Computed values

With WC, we obtain for ZrNbCN (P4/mmm) a density of states within about 0.2 eV of the Fermi level of 0.359 states/eV per atom and a mean Fermi velocity of 7.856 10⁵ m/s.